DFT results

r2SCAN meta-GGA gives PbVH8 (Amm2) (remark: not the ground state) a net magnetization of 0.3 μB/atom.
WC gives rubidium nickel oxide (Rb2NiO2) (#139) a net magnetization of 0.4 μB/atom.
r2SCAN meta-GGA gives Heusler Co2FeIn a net magnetization of 1.4 μB/atom.
rev-vdW-DF2 predicts that ReS2Se2Sn (#156) has a net magnetization of 0.1 μB/atom.
mBJ predicts that galaxite (Al2MnO4) (biaxial ε_∥ = -2.4%, (001) plane) has a net magnetization of 0.0 μB/atom.
DFT-LDA predicts that L10 GaMn (#123) has a net magnetization of 1.2 μB/atom.
vdW-DF2 gives iron arsenide (FeAs) (#194) a net magnetization of 1.2 μB/atom.
LDA+U predicts that MnGeS2 (C2/m) (-1.5% biaxial strain in the (001) plane) has a net magnetization of 0.0 μB/atom.
DFT (PBE) gives hafnium iron germanide (Hf2Fe3Ge) (#194) a net magnetization of 0.7 μB/atom.
optB88-vdW gives chromium nickel oxide (Cr2NiO3) (#164) a net magnetization of 0.0 μB/atom.
SCAN gives the Co-Fe compound CoFe (#221) a net magnetization of 2.4 μB/atom. When it is measured, the saturation moment per atom is 2.35 μB (CuZn type, 0 K, ordered state).
PBE+D3(BJ) predicts that BiVTe4 (Pmn21) (on the lattice of BiTaTe4) has a net magnetization of 0.2 μB/atom.
PBE+U predicts that gadolinium lanthanum copper arsenide (GdLa3Cu5As8) (#38) has a net magnetization of 0.4 μB/atom.
DFT (PBEsol) gives a two-dimensional structure of CoMoS2Se2 (uniaxial ΔL/L_0 = -1.5% along the in-plane direction orthogonal to a shortest lattice vector) a net magnetization of 0.2 μB/atom.
DFT (PBE) gives A-type O3Pr2 a net magnetization of 0.8 μB/atom.
DFT (PBE) gives vanadium molybdenum oxide (V3MoO6) (#146) (+1.2% uniaxial deformation along [0001]) (remark: doubtful) a net magnetization of 0.3 μB/atom.
DFT (PBE) predicts that the Y-Co-Ga compound Y3Co6Ga2 (#229) has a net magnetization of 0.4 μB/atom.
r2SCAN meta-GGA gives cesium yttrium vanadium oxide (CsYV2O7) (#26) a net magnetization of 0.0 μB/atom.
SCAN gives SbSe4V (#187) (↑↓↑↓ spin stacking of (0001) planes) a net magnetization of 0.0 μB/atom.
DFT-LDA predicts that the Co-Al-Fe compound Co4Al3Fe (#123) has a net magnetization of 0.7 μB/atom.
DFT (PBEsol) gives the Fe-Co compound Fe5Co2 (#69) (biaxial ε_∥ = +2.4%, (001) plane) a net magnetization of 2.3 μB/atom.
r2SCAN meta-GGA gives iron scandium oxide (FeScO3) (#155) (remark: not the ground state) a net magnetization of 1.0 μB/atom.
DFT (PBEsol) predicts that Re2SeTe3 (P3m1) has a net magnetization of 0.1 μB/atom.
PBE+U predicts that cobalt tantalum oxide (CoTa2O6) (#136) has a net magnetization of 0.3 μB/atom.
r2SCAN meta-GGA gives lanthanum bismuth iron oxide (LaBiFe2O6) (#146) a net magnetization of 1.0 μB/atom.
MS2 gives cubic spinel Co2NiO4 a net magnetization of 0.3 μB/atom. Experimentally, it has a saturation moment per atom of 0.214 μB (spinel).
PBE+U gives magnesium iron oxide (Mg3Fe9O16) (#21) a net magnetization of 0.1 μB/atom.
r2SCAN meta-GGA gives sodium lithium iron oxide (Na6Li2Fe5O10) (#8) a net magnetization of 0.8 μB/atom.
WC predicts that the Fe-Co-Pd compound Fe5Co3Pd2 (#123) has a net magnetization of 1.9 μB/atom.
LDA (VWN) predicts that the Co-Ni-Fe compound Co2NiFe (#139) has a net magnetization of 1.6 μB/atom.
HSE06 hybrid DFT gives a two-dimensional structure of cobalt palladium iodide (CoPd5I2) a net magnetization of 0.5 μB/atom.
optB88-vdW gives the Ir-Rh-Co compound IrRhCo2 (#8) a net magnetization of 0.6 μB/atom.